DFT results

aminated monoclinic HfO2(001), with 3.8 bridging NH2 and 3.8 bridging OH per nm², after adding 3.8 HF per nm², one impact of a neutral 50 eV Ar atom, incident along the normal, on a line that passes 0.12 Å from F 0.3 Å above the top and 1.94 Å from Hf 0.8 Å below the top, slab at 0 K by r2SCAN molecular dynamics (remark: the total energy wasn't well conserved; one trajectory, not a mean) -> kinetic energy of the atoms that stay (at the run's end, after 343 fs) 12.41 eV, gain in potential energy (at the run's end, after 343 fs) 16.38 eV, energy carried off by the damping that stands for the surrounding solid (at the run's end, after 343 fs) 18.22 eV
p(2×2)-reconstructed Si(100) (initially bare, buckled dimers) after an uptake of 13.5 F atoms nm⁻², one impact of a neutral 50 eV Ar atom, incident at 30° from the normal, on a line that passes 1.53 Å from F 1.0 Å above the top and 1.74 Å from F 0.9 Å above the top, slab at 0 K by r2SCAN molecular dynamics (remark: one trajectory, not a mean) -> kinetic energy of the atoms that stay (at the run's end, after 702 fs) 6.93 eV, gain in potential energy (at the run's end, after 702 fs) 14.09 eV, energy carried off by the damping that stands for the surrounding solid (at the run's end, after 702 fs) 29.00 eV
clean (0001) surface of ruthenium, one impact of a neutral 75 eV Ar atom, incident along the normal, on a line that passes 0.77 Å from Ru at the top and 1.30 Å from Ru 2.0 Å below the top, slab at 0 K by r2SCAN molecular dynamics (remark: one trajectory, not a mean) -> kinetic energy of the atoms that stay (at the run's end, after 573 fs) 8.80 eV, gain in potential energy (at the run's end, after 573 fs) 19.19 eV, energy carried off by the damping that stands for the surrounding solid (at the run's end, after 573 fs) 31.66 eV
bare TiN(100), one impact of a neutral 50 eV Ar atom, incident at 75° from the normal, on a line that passes 1.63 Å from N at the top and 1.45 Å from Ti 0.2 Å below the top, slab at 0 K by r2SCAN molecular dynamics (remark: one trajectory, not a mean) -> kinetic energy of the atoms that stay (at the run's end, after 213 fs) 1.81 eV, gain in potential energy (at the run's end, after 213 fs) 1.46 eV, energy carried off by the damping that stands for the surrounding solid (at the run's end, after 213 fs) 1.04 eV
(2×1) O overlayer of 0.5 ML coverage on Mo(110), O in threefold hollows, one impact of a neutral 50 eV Ar atom, incident along the normal, aimed at a point 0.1 Å from the middle of the widest gap between the top atoms, on a line that passes 1.57 Å from Mo 0.1 Å below the top and 1.60 Å from Mo 0.1 Å below the top, slab at 0 K by r2SCAN molecular dynamics (remark: one trajectory, not a mean) -> kinetic energy of the atoms that stay (at the run's end, after 420 fs) 11.15 eV, gain in potential energy (at the run's end, after 420 fs) 15.21 eV, energy carried off by the damping that stands for the surrounding solid (at the run's end, after 420 fs) 16.65 eV
uncovered (-111) face of ZrO2 in the monoclinic phase, one impact of a neutral 25 eV Ar atom, incident along the normal, on a line that passes 0.79 Å from O 1.2 Å below the top and 1.61 Å from Zr 1.2 Å below the top, slab at 0 K by r2SCAN molecular dynamics (remark: one trajectory, not a mean) -> kinetic energy of the atoms that stay (at the run's end, after 291 fs) 7.57 eV, gain in potential energy (at the run's end, after 291 fs) 9.14 eV, energy carried off by the damping that stands for the surrounding solid (at the run's end, after 291 fs) 6.08 eV